DFT results

Interstitial Fe in Zn3Mo2O9 (P21/m) was studied in the study of a defect (r²SCAN, against HSE06's band edges), where its E<sub>form</sub> (mid-gap Fermi level, growth conditions favoring the defect) equals 1.57 eV and its ΔE<sub>f</sub> of the interstitial (E<sub>F</sub> at mid-gap, μ of the pure element) equals 0.59 eV.

Within the study of a defect (r²SCAN, against HSE06's band edges), a Sb-on-S substitution (SbS) in Mg<sub>3</sub>HgS<sub>4</sub> (P-43m, cubic) is found to have an E<sub>form</sub> (mid-gap Fermi level, growth conditions favoring the defect) of 3.22 eV.

Within the study of a defect (r²SCAN+rVV10, against HSE06's band edges), a Li interstitial defect (Li<sub>i</sub>) in monoclinic As<sub>2</sub>Te<sub>3</sub> is found to have an E<sub>form</sub> (mid-gap Fermi level, growth conditions favoring the defect) of 0.56 eV and a ΔE<sub>f</sub> of the interstitial (E<sub>F</sub> at mid-gap, μ of the pure element) of -1.20 eV.

Within the study of a defect (r²SCAN+rVV10, against HSE06's band edges, with one trapped carrier's self-interaction removed), a H interstitial defect (H<sub>i</sub>) in PbZrO<sub>4</sub> (P2/c, monoclinic) is found to have an E<sub>form</sub> (mid-gap Fermi level, growth conditions favoring the defect) of -0.13 eV.

A H interstitial defect (H<sub>i</sub>) in Fe<sub>3</sub>Al<sub>2</sub>Si<sub>3</sub> (P-1, triclinic) was studied in the study of a defect (r²SCAN, against HSE06's band edges), where its E<sub>form</sub> (mid-gap Fermi level, growth conditions favoring the defect) equals 1.45 eV.

A Zr-on-As substitution (ZrAs) in GeAs<sub>4</sub>Se<sub>7</sub> (P-3m1, trigonal) was studied in the study of a defect (r²SCAN+rVV10, against HSE06's band edges), where its E<sub>form</sub> (mid-gap Fermi level, growth conditions favoring the defect) equals 0.49 eV.

Within the study of a defect (r²SCAN+rVV10, against HSE06's band edges), an Ag interstitial defect (Ag<sub>i</sub>) in Cd<sub>3</sub>Se<sub>2</sub>S (Cc, monoclinic) is found to have an E<sub>form</sub> (mid-gap Fermi level, growth conditions favoring the defect) of 0.65 eV and a ΔE<sub>f</sub> of the interstitial (E<sub>F</sub> at mid-gap, μ of the pure element) of 0.65 eV.

Within the study of a defect (r²SCAN, against HSE06's band edges), a C interstitial defect (C<sub>i</sub>) in wurtzite ZnS (P6<sub>3</sub>mc, hexagonal) is found to have an E<sub>form</sub> (mid-gap Fermi level, growth conditions favoring the defect) of 5.49 eV and a ΔE<sub>f</sub> of the interstitial (E<sub>F</sub> at mid-gap, μ of the pure element) of 5.49 eV.

Within the study of a defect (r²SCAN, against HSE06's band edges, with one trapped carrier's self-interaction removed), Na on Sr's site in Sr5Si2N6 (P212121) is found to have an E<sub>form</sub> (mid-gap Fermi level, growth conditions favoring the defect) of 0.84 eV.

An Ag-on-Zn substitution (AgZn) in zinc-blende ZnO was studied in the study of a defect (r²SCAN, against HSE06's band edges), where its E<sub>form</sub> (mid-gap Fermi level, growth conditions favoring the defect) equals 2.06 eV.

Within the study of a defect (r²SCAN+rVV10, against HSE06's band edges, with one trapped carrier's self-interaction removed), an O interstitial defect (O<sub>i</sub>) in zinc-blende MgTe is found to have an E<sub>form</sub> (mid-gap Fermi level, growth conditions favoring the defect) of 1.82 eV and a ΔE<sub>f</sub> of the interstitial (E<sub>F</sub> at mid-gap, μ of the pure element) of -2.27 eV.

A Co interstitial defect (Co<sub>i</sub>) in alpha-Bi<sub>2</sub>Mo<sub>3</sub>O<sub>12</sub> was studied in the study of a defect (r²SCAN, against HSE06's band edges), where its E<sub>form</sub> (mid-gap Fermi level, growth conditions favoring the defect) equals 0.03 eV and its ΔE<sub>f</sub> of the interstitial (E<sub>F</sub> at mid-gap, μ of the pure element) equals -1.07 eV.